Calculated properties

[SOGGA11] Hg4TeS3 (P-43m): mean atomic volume = 31 Å³/atom